{"formula": "CH3N(ads) → CH3(ads) + N(ads) on Si-terminated C54-phase TiSi2(111)", "xc": "rev-vdW-DF2", "C-N bond length in the transition state (breaking bond) [angstrom]": 2.02, "magnitude of the imaginary frequency at the transition state in the rigid-slab approximation [cm-1]": 545, "net charge on the adsorbate at the saddle point (Bader partitioning) [e]": -1.80, "ZPE correction to the forward barrier [eV]": -0.12}